TaMo3S7Te (No. 156), neutral Mo interstitial (Mo_i), 36-atom simulation cell, with respect to the elemental phases
functional: PET-OMAD-S (machine-learned potential)
remark: doubtful: it includes the strain energy of another functional's geometry
defect formation energy: 2.3 eV

Ba5Pd2Sn (No. 69), neutral vacant Pd site (Va_Pd) (site 2 of 2), 32-atom simulation cell, with respect to the elemental phases
functional: DFT-PBEsol
defect formation energy: 1.4 eV

BaSrCu2S2F2 (No. 99), neutral vacant F site (Va_F), 32-atom simulation cell, with respect to the elemental phases
functional: WC
remark: doubtful: it includes the strain energy of another functional's geometry
defect formation energy: 6.9 eV

BaCoF6 (No. 166), neutral vacant F site (Va_F), 32-atom simulation cell, with respect to the elemental phases
functional: DFT-PBEsol
remark: doubtful
defect formation energy: 2.3 eV